Computed values

When NiAs₂ (space group Fm3̄m) is calculated with DFT-PBEsol, the E_form is -0.17 eV per atom.
We ran rev-vdW-DF2 on CoBiO₂S (space group Pmm2) and found that its E_form is -0.69 eV per atom.
When CdGeCS (space group Pmm2) is calculated with rev-vdW-DF2, the E_form is 0.26 eV per atom.
We ran MACE-MPA-0 (machine-learned potential) on TaMg₄Ca (space group P6̄m2) and found that its E_form is 0.26 eV per atom.
When MoNi₆Si₆ (space group P6/mmm) is calculated with DFT (r2SCAN), the E_form is -0.45 eV per atom.
We ran DFT-PBE on LaIn3Si2 (space group P6/mmm) (remark: doubtful: it includes the strain energy of another functional's geometry) and found that its E_form is 0.04 eV per atom.
When AlGaAs₂ (space group Cc) is calculated with DFT-PBEsol, the E_form is -0.36 eV per atom.
We ran DFT-PBE on MnLiF₄ (space group I4₁/amd) (remark: not the ground state) and found that its E_form is -2.58 eV per atom.
We ran SCAN on Li2BaGa2 (space group I4/mmm) (remark: doubtful: it includes the strain energy of another functional's geometry) and found that its E_form is -0.33 eV per atom.
When ZnSnO₂ (space group Pm) is calculated with MACE-MPA-0 (machine-learned potential), the E_form is -1.33 eV per atom.
When CuCdO₂ (space group P4/mmm) is calculated with DFT-PBE (remark: doubtful: it includes the strain energy of another functional's geometry), the E_form is -0.56 eV per atom.
We ran PBE+U on Bi₂NiSr₂O₆ (space group Cmce) and found that its E_form is -2.03 eV per atom.
When NbTaNa₂O₆ (space group C2) is calculated with DFT (r2SCAN), the E_form is -2.80 eV per atom.
When CoNa₃K₃O₄ (space group P6₃mc) is calculated with PBE+U, the E_form is -1.37 eV per atom.
We ran DFT-PBEsol on Nb3Al3C5 (space group P63/mmc) and found that its E_form is -0.32 eV per atom.
We ran WC on Al₃Y₂Sc₃N₈ (space group Cm) (remark: doubtful: it includes the strain energy of another functional's geometry) and found that its E_form is -1.57 eV per atom.
We ran DFT-PBE on Ru₂V₃ZrB (space group Fd3̄m) and found that its E_form is -0.09 eV per atom.
When BaSnZr2O6 (space group Cmcm) is calculated with DFT-PBE, the E_form is -2.87 eV per atom.
When CuNaI₂ (space group P4/mmm) is calculated with PET-MAD-S 1.6 (machine-learned potential), the E_form is -0.76 eV per atom.
We ran MACE-MPA-0 (machine-learned potential) on PtCo₂RuSi₈ (space group P2/m) and found that its E_form is -0.43 eV per atom.
We ran DFT-PBE on Fe₄RbBaAs₄ (space group Cmmm) (ferromagnetic configuration) and found that its E_form is -0.40 eV per atom.
We ran SevenNet-0 (machine-learned potential) on TiZrBa₂O₆ (space group P4mm) and found that its E_form is -3.20 eV per atom.
When CdGeS3 (space group R3m) is calculated with PBE+D3(BJ), the E_form is -0.27 eV per atom.
When Hg₃S₂Se (space group Cm) is calculated with DFT-PBE, the E_form is -0.14 eV per atom.